Calculated properties

- ordinary Zr–O bond in the vicinity of the interface of amorphous ZrO$_{2}$ on amorphous SiO$_{2}$, 2.1 Å into the amorphous ZrO2 from interface 1, total charge 0, reaction: Zr-O + H2 → Zr-H + H-O: RPBE + transition-state theory with a kT/h prefactor (remark: one path at one site in one model; not checked against measurements) log10 of the zero-point-energy-corrected forward reaction frequency in Hz (s⁻¹) at 125 °C -16.9, log10 of the zero-point-energy-corrected forward reaction frequency in Hz (s⁻¹) at 400 °C -4.5, log10(k$_{rev}$/s⁻¹) with zero-point energy correction at 125 °C 10.2, log10(k$_{rev}$/s⁻¹) with zero-point energy correction at 400 °C 11.5